First-principles data

Formula & Space group & Theory & Sizes of spin moments (with spin-orbit coupling, Cu) [μB] & Sizes of spin moments (with spin-orbit coupling, Ni) [μB] \\
\hline
CuNiSnO$_4$ & No. 74 & r2SCAN+U & 0.73 & 1.68 \\